Simulation summary

Crystal  Theory  Result
HfSiO₄(101) on a MgSiAs₂(110) substrate  r2SCAN+rVV10  work of separation W_sep 1.36 J m⁻²; shortest film–substrate distance 1.82 Å; interfacial dipole energy -2.28 eV
Na(110) deposited on SrO-ended SrTiO₃(001)  r2SCAN+rVV10  film–substrate separation 2.52 Å